Calculated properties

With DFT-r2SCAN, we obtain for KCu3O(SO4)2Cl (Pnma) a closest S–O contact distance of 1.46 Å, a closest Cu–O contact distance of 1.92 Å, a closest Cu–Cl contact distance of 2.33 Å and a closest K–O contact distance of 2.78 Å. Calculations on NbV5Sn2 (P-4m2) with DFT-r2SCAN yield a shortest V–V distance of 2.50 Å, a closest Nb–V contact distance of 2.54 Å and a closest V–Sn contact distance of 2.79 Å. Calculations on PuTl2Br2Cl4 (C2/m) with r²SCAN+rVV10 yield a closest Pu–Cl contact distance of 2.59 Å, a closest Pu–Br contact distance of 2.75 Å and a closest Tl–Cl contact distance of 3.24 Å. With DFT-r2SCAN, we obtain for Pd8ZnAl2 (Immm) a closest Pd–Al contact distance of 2.56 Å and a closest Pd–Zn contact distance of 2.62 Å. Calculations on RbCO3 (C2/c) with DFT-r2SCAN yield a closest C–O contact distance of 1.24 Å and a closest Rb–O contact distance of 2.85 Å. With DFT-r2SCAN, we obtain for AgPdCa (Imma) a shortest Ag–Ag distance of 2.74 Å, a closest Pd–Ag contact distance of 2.77 Å and a closest Ca–Pd contact distance of 3.23 Å. With DFT-r2SCAN, we obtain for Ac3LaN4 (Cmmm) a closest La–N contact distance of 2.70 Å and a closest Ac–N contact distance of 2.74 Å. Calculations on ZrHg3Se2F6 (P-3m1) with DFT-r2SCAN yield a closest Zr–F contact distance of 2.02 Å and a closest Hg–Se contact distance of 2.50 Å. With r²SCAN+U+rVV10, we obtain for CsHg2MnI8 (P-1) a closest Hg–I contact distance of 2.71 Å, a closest Mn–I contact distance of 2.83 Å and a closest Cs–I contact distance of 3.83 Å. With DFT-r2SCAN, we obtain for TaLaSe3 (C2/m) a closest Ta–Se contact distance of 2.60 Å and a closest La–Se contact distance of 3.03 Å. Calculations on PdPO4·H2O (C2/c) with DFT-r2SCAN yield a closest H–O contact distance of 1.00 Å, a closest P–O contact distance of 1.53 Å and a closest Pd–O contact distance of 2.01 Å. With r²SCAN+rVV10, we obtain for K2SnSb2Se6 (P-3) a closest Sb–Se contact distance of 2.60 Å, a closest Sn–Se contact distance of 2.71 Å and a closest K–Se contact distance of 3.35 Å.